1. BiSbSe4 (space group #2): r2SCAN+rVV10 (remark: doubtful: it includes the strain energy of another functional's geometry) SbSe2–BiSe2 mixing energy (C2/m endmembers as reference) 0.718 meV per atom